Computed values

1. HfTiMnPd (P4mm): PBEsol (remark: without LO-TO splitting) top zone-centre optical mode 301 cm⁻¹
2. PtTiCuAl₃ (Pmm2): PBEsol (remark: without LO-TO splitting) top zone-centre optical mode 329 cm⁻¹